Task: estimate the DFT (r2SCAN) result for Fe₃Ni₃Pt (#107).
Answer: total magnetic moment per atom 1.62 μ_B/atom

Q: What does EAM (force field) give for a (010)-oriented surface of TiMo₃ (#71) (6.6 Å slab)?
A: The surface energy γ is 1.95 J m-2.

Task: estimate the DFT (PBEsol) result for a neutral gold self-interstitial (Auᵢ) in Au₂Ag (#141) (supercell of 24 atoms, under gold-rich conditions).
Answer: E_form 4.58 eV

Task: estimate the optB86b-vdW result for Sn₄Ge₆S₂TeSe₇ (#6).
Answer: excess enthalpy over a mechanical mixture of R3m Sn₂Ge₃SSe₄ and R3m Sn₂Ge₃STe₄ 3.904 meV per atom

Task: estimate the DFT (r2SCAN) result for a chromium-for-manganese substitution (CrMn) in CsCl-type MnPd (1-in-16 replacement).
Answer: cell length a 3.108 Å, ⟨d⟩ from the doped site to its 8 NNs 2.711 Å and volume change per atom 0.032 %

Q: What does DFT (PBEsol) give for a neutral Mg-on-Au antisite (site 3 of 5) in MgMnAu14 (P4/mmm) (32-atom cell, from the pure elements)?
A: The E_form is -1.62 eV.

Task: estimate the hybrid DFT (HSE06) result for a (100)-oriented surface of RbCa₂Cl₅ (#71) (10.5 Å slab).
Answer: surface energy γ 0.27 J m-2

Q: What does AM05 give for a (112̄0)-oriented surface of RbNaPb₂As₂ (#156) (4.3 Å slab)?
A: The theoretical lowest direct bandgap is 1.073 eV.

Task: estimate the r2SCAN+D3(BJ) result for a neutral copper vacancy (VCu) in Pt₅Cu (#123) (supercell of 24 atoms, under platinum-rich conditions).
Answer: E_form 1.35 eV

Task: estimate the SevenNet-l3i5 (machine-learned potential) result for Co₅CuAl₆ (#65).
Answer: ΔEf -0.57 eV/atom

Q: What does PBEsol+SOC give for the (001) surface of rock-salt CrN (Fm-3m) (4.1 Å film) (remark: not the ground state)?
A: The theoretical electronic band gap is 0.00 eV.

Task: estimate the DFT-LDA result for a (100)-oriented surface of Y₃GeC (#63) (3.7 Å slab).
Answer: density of electronic states g(E) within roughly 0.4 eV on either side of the Fermi level 0.898 states/eV per atom